DFT results

We ran r2SCAN+rVV10 on a slab model of the orthorhombic Pbcn Hf$_{0.5}$Zr$_{0.5}$O$_{2}$ (001) surface (free-standing, 2 cation layers) (indices in the a, b, c = 5.0, 5.7, 5.2 Å setting, Hf/Zr alternating plane by plane, adsorbate-free) (remark: not checked against measurements; the film left that phase as it relaxed, and what it became depends on the search; rough) and found that its triplet energy relative to the singlet is 4.9 eV.

When I41/amd TiO$_{2}$ (anatase) as a freestanding (001) slab 6 cation layers thick ((2×2) surface cell, 2 extra O in peroxide form per face per 57 Å²) is calculated with r2SCAN+rVV10 (remark: not checked against measurements; rough), the triplet energy relative to the singlet is 2.3 eV.

We ran r2SCAN+rVV10 on an isolated slab with 5 metal-atom layers built from bulk P42/nmc HfO$_{2}$ in the (101) orientation (indices for (a, b, c) = (3.6, 3.6, 5.2) Å, 2 H$_{2}$O(ads) per 45 Å² on each side) (remark: not checked against measurements; only metastable; rough) and found that its triplet energy relative to the singlet is 5.4 eV.

We ran r2SCAN+rVV10 on a (0001)-cut slab of B4 (wurtzite, P63mc) ZnO with 7 cationic layers and vacuum on both sides (clean surface) (remark: not checked against measurements; unsure, as the film's gap is nearly or fully closed in r2SCAN+rVV10; rough) and found that its triplet energy relative to the singlet is 2.6 eV.

We ran r2SCAN+rVV10 on an antipolar Pbca ZrO$_{2}$ (010) slab in vacuum (4 cation layers) (indexing cell: 10.1 × 5.3 × 5.1 Å, adsorbates: none) (remark: not checked against measurements; rough) and found that its triplet energy relative to the singlet is 4.1 eV.

We ran r2SCAN+rVV10 on a free-standing (0001) film of 7 cation layers cut from wurtzite (P63mc) GaN (bare) (remark: not checked against measurements; unsure, as the film's gap is nearly or fully closed in r2SCAN+rVV10; rough) and found that its triplet energy relative to the singlet is 0.9 eV.